crystal & system & theory & remark & average high-frequency dielectric constant ε$_{∞}$ \\
\hline
monoclinic ZrO$_{2}$ (P21/c) alloyed with La and Nb at 6.25% and 6.25% of the metal sites, respectively & no applied stress, one SQS realization with cell contents Zr$_{28}$La$_{2}$Nb$_{2}$O$_{64}$ & LDA & not checked against measurements & 5.40 \\
tetragonal (P42/nmc) Hf0.5Zr0.5O2 with Dy on 6.25% of the cation sites and compensating vacancies on 1.56% of the O sites & stress-free, one quasi-random Hf15Zr15Dy2O63 cell & r²SCAN & not checked against measurements & 4.86 \\
tetragonal (P42/nmc) HfO2 with Zr on 75% of the cation sites, with the dopants filling adjacent cation planes in turn, normal to the polar phase's c axis & stress-free, Zr24Hf8O64 cell & LDA & not checked against measurements & 5.50 \\
tetragonal (P42/nmc) Hf0.5Zr0.5O2 with Y on 6.25% of the cation sites and compensating vacancies on 1.56% of the O sites & clamped to the polar phase's (001) plane at -1% biaxial strain, in its own lowest orientation, one quasi-random Hf15Zr15Y2O63 cell & GGA-PBEsol & not checked against measurements & 5.30 \\
monoclinic HfO$_{2}$ of space group P21/c doped with La (6.25% of cation sites) and Y (6.25% of cation sites), compensated by vacancies on 3.12% of O sites & no applied stress, one SQS realization with cell contents Hf$_{28}$La$_{2}$Y$_{2}$O$_{62}$ & GGA-PBEsol & not checked against measurements & 4.88 \\
P42/nmc tetragonal HfO$_{2}$, Dy on 12.5% of cation sites, compensating O vacancies on 3.12% of O sites & no applied stress, one SQS realization with cell contents Hf$_{28}$Dy$_{4}$O$_{62}$ & GGA-PBEsol & not checked against measurements; the tetragonal cell is distorted, and is tetragonal only on average; the cell is held, and may deform if free & 5.05 \\
P42/nmc tetragonal HfO$_{2}$, Al on 6.25% of cation sites, compensating O vacancies on 1.56% of O sites & ε$_{xx}$ = ε$_{yy}$ = -1% referred to the polar phase's (001) plane, this phase's own lowest-energy orientation, one SQS realization, Hf$_{30}$Al$_{2}$O$_{63}$ & GGA-PBEsol & not checked against measurements; the tetragonal cell is distorted, and is tetragonal only on average & 5.02 \\
polar orthorhombic (Pca21) Hf0.5Zr0.5O2 with Gd on 3.12% of the cation sites and F on 1.56% of the anion sites & stress-free, one quasi-random Zr16Hf15GdO63F cell & LDA & not checked against measurements & 5.28 \\
Sc- and F-doped o-ZrO$_{2}$ (Pca2₁), Sc on 3.12% of cation sites and F on 1.56% of anion sites & no applied stress, one SQS realization with cell contents Zr$_{31}$ScO$_{63}$F & r²SCAN & not checked against measurements & 4.99 \\
monoclinic ZrO$_{2}$ (P21/c) alloyed with Gd and Nb at 6.25% and 6.25% of the metal sites, respectively & no applied stress, one SQS realization with cell contents Zr$_{28}$Gd$_{2}$Nb$_{2}$O$_{64}$ & HSE & not checked against measurements & 4.56 \\
tetragonal (P42/nmc) HfO2 with C on 6.25% of the cation sites & stress-free, one quasi-random Hf30C2O64 cell & r²SCAN & not checked against measurements; the tetragonal cell is distorted, and is tetragonal only on average; the cell is held, and may deform if free & 4.58 \\
monoclinic (P21/c) ZrO2 with Tm on 12.5% of the cation sites and compensating vacancies on 3.12% of the O sites & stress-free, one quasi-random Zr28Tm4O62 cell & HSE & not checked against measurements & 4.34 \\
monoclinic (P21/c) ZrO2 with Ce on 6.25% of the cation sites, with the dopants filling adjacent cation planes in turn, normal to the polar phase's b axis & stress-free, Zr30Ce2O64 cell & HSE & not checked against measurements & 4.57 \\
tetragonal polymorph of HfO$_{2}$ (P42/nmc) with 12.5% of its cation sites taken by Lu and 12.5% by Nb & no applied stress, one SQS realization with cell contents Hf$_{24}$Lu$_{4}$Nb$_{4}$O$_{64}$ & r2SCAN+rVV10 & not checked against measurements & 4.85 \\
P42/nmc tetragonal Hf$_{0.5}$Zr$_{0.5}$O$_{2}$, Ga on 12.5% of cation sites, compensating O vacancies on 3.12% of O sites & ε$_{xx}$ = ε$_{yy}$ = -2% referred to the polar phase's (001) plane, this phase's own lowest-energy orientation, one SQS realization, Hf$_{14}$Zr$_{14}$Ga$_{4}$O$_{62}$ & r2SCAN+rVV10 & not checked against measurements; the tetragonal cell is distorted, and is tetragonal only on average & 4.80 \\
Be-doped monoclinic ZrO$_{2}$ (P21/c) with Be on 6.25% of cation sites and charge-compensating vacancies on 3.12% of O sites & no applied stress, one SQS realization with cell contents Zr$_{30}$Be$_{2}$O$_{62}$ & LDA & not checked against measurements & 5.08 \\